[LAK on r²SCAN geometries] reduced-density amorphous InGaZnO4 (ρ = 5.24 g cm⁻³), O atom (bonded to 3 In at 2.07 to 2.16 Å), defect-free, melt-quenched sample 5 (remark: such values missed their lab check; a learned potential made the glass): quadrupole coupling C_Q of ¹⁷O = 4.02 MHz